First-principles data

compound; space group; functional; result
RhPt4; I4/m; r2SCAN meta-GGA; "average atomic basin volume of rhodium from Bader analysis 13.4 Å³; average atomic basin volume of platinum from Bader analysis 15.5 Å³"
Ag₂PdSr₃; Pnma, no. 62; r2SCAN meta-GGA; "average atomic basin volume of strontium from Bader analysis 23.4 Å³; average atomic basin volume of palladium from Bader analysis 31.7 Å³; average atomic basin volume of silver from Bader analysis 41.9 Å³"
BiI₃P₂Sr₆; C2/m, no. 12; r2SCAN+rVV10; "average atomic basin volume of strontium from Bader analysis 21.3 Å³; average atomic basin volume of bismuth from Bader analysis 56.3 Å³; average atomic basin volume of phosphorus from Bader analysis 44.8 Å³; average atomic basin volume of iodine from Bader analysis 53.6 Å³"
NaAc2TaO6; P21/c; r2SCAN meta-GGA; "average atomic basin volume of sodium from Bader analysis 7.4 Å³; average atomic basin volume of actinium from Bader analysis 21.4 Å³; average atomic basin volume of tantalum from Bader analysis 8.8 Å³; average atomic basin volume of oxygen from Bader analysis 14.4 Å³"